DFT results

Ga4P2AsSb (Pm, #6) | PBE (remark: doubtful) | Debye temperature from elastic constants: 328.4 K